DFT-LDA run on GaW₂Si₃ (P4mm, tetragonal), neutral vacancy on the tungsten sublattice (VW) (next to 4 Ga and 6 Si), simulation box of 24 atoms finished: density of states within about 0.4 eV of the Fermi energy = 0.406 states/eV per atom